First-principles data

RuWPtAl in No. 216 by PET-OMat-S (machine-learned potential) => elastic constant C11 185.3 GPa, elastic constant C12 253.5 GPa, elastic constant C44 84.01 GPa
cesium hexachlorocerate(IV) in No. 225 by PBEsol+U (remark: doubtful: the differences between the cells may be largely numerical noise or rounding) => elastic constant C11 15.37 GPa, elastic constant C12 7.75 GPa